Simulation summary

gas-phase ion-pair formation e⁻ + GaMe(SMe) → Ga(SMe)⁺ + CH3⁻ + e⁻ by ωB97M-V//ωB97X-D3(BJ) (remark: not checked against measurements) => E_th (thermochemical, 0 K) 9.33 eV